Simulation summary

[r²SCAN+rVV10] a-Si3N4 surface bearing 4.3 NH2 groups and 4.3 NH groups per nm², (cyclopentadienyl)tris(dimethylamido)hafnium adsorbed on a full inhibitor layer of hexafluoroacetylacetone (enol) (bound by Hhfac + NH2* → C5HO2F6* + NH3; 1.7 per nm²), less one molecule per cell,, in-plane cell area 1.16 nm² (remark: one patch of a glass that a learned potential made; the slab has a lower form): minimum H(molecule)–F(inhibitor) distance = 2.43 Å, z-position of the precursor Hf relative to the top heavy atom of the undisturbed layer = 0.2 Å, Bader net charge of the adsorbate = 0.03 e